| compound | system | method | remark | QCC C_Q for In-115 [MHz] | EFG asymmetry parameter η |
|---|---|---|---|---|---|
| InGaZnO₄ (amorphous, quench rate = 3 K/ps) | In atom (bonded to 6 O at 2.06 to 2.36 Å), undefected host, quenched structure no. 3 | r²SCAN | such values missed their lab check, which had only other elements; a learned potential made the glass; the sign means little, as η is near 1 | 161 | 0.95 |